Computed values

Crystal & Space group & Method & Wavelength at the reflectance minimum [nm] & Reflectance at the dip [%] \\
\hline
cubic PdSbF6 & Fm-3m & r²SCAN & 590 & 1 \\
Ni4RuAl5 & P4/mmm & r²SCAN & 600 & 44 \\